First-principles data

At the DFT (r2SCAN) level, Ta [Im-3m] (in biaxial tension in (100), equal strains in the plane, free along its normal) shows a strain energy at 5% biaxial strain of 48.5 meV/atom, a strain energy at 6% biaxial strain of 62.9 meV/atom, a strain energy at 8% biaxial strain of 102.6 meV/atom, a strain energy at 10% biaxial strain of 163.2 meV/atom, a strain energy at 12% biaxial strain of 244.7 meV/atom and a strain energy at 14% biaxial strain of 344.1 meV/atom. At the r2SCAN+rVV10 level, one Li atom on free-standing monolayer 1H-MoS2 with O in place of one S of the upper face (remark: not checked against measurements) shows a penetration barrier from above, relative to the landing site of 4.99 eV and a crossing barrier from the lower face to the upper face, with the landed adatom as initial state of 4.57 eV. According to DFT (r2SCAN), an In atom (neighbours O at 2.07, 2.07, 2.10, 2.13 and 2.30 Å; nearest metal Zn at 2.82 Å; 2.6 Å from the defect) at an O vacancy holding one H (charge 0; as H on metal; the missing O was bonded to 2 In, 1 Ga and 1 Zn; nearest metals Zn at 2.0 Å, Ga at 2.2 Å, In at 2.6 Å, In at 2.9 Å and Ga at 3.2 Å) in reduced-density amorphous InGaZnO$_{4}$ (ρ = 4.75 g cm⁻³) (remark: not checked against measurements; a learned potential made the glass; this method's Ga and In couplings were 30 to 70% too small in two measured radicals; the isotropic part lacks core polarization; this form is never the stable one in HSE06) has an a$_{iso}$(¹¹⁵In) of 346 MHz, a principal hyperfine parameter A$_{ii}$ of ¹¹⁵In (smallest in magnitude) of 339 MHz, a second-strongest principal hyperfine coupling to the indium-115 nucleus of 340 MHz and a ¹¹⁵In hyperfine coupling tensor principal component (largest in magnitude) of 359 MHz. According to HSE06 on r2SCAN+rVV10 geometries, layered hexagonal (held flat) Al0.75Sc0.25N with Y on 8.33% of the cation sites (clamped to the wurtzite phase's (0001) plane at -1% biaxial strain, one quasi-random Al32Sc12Y4N48 cell) (remark: this method missed its lab check) has a calculated energy gap (counting any defect levels) of 2.59 eV.